{"formula": "rhombohedral Al₃B₂P₃N₂", "sg": "R3m", "xc": "MACE-MPA-0 (machine-learned potential)", "lowest optical-branch frequency at the BZ center (negative for an imaginary mode) [cm-1]": -287.7}
{"formula": "hexagonal SrZnSn", "sg": "P6₃/mmc", "xc": "DFT-HSE06", "bulk modulus B [GPa]": 41}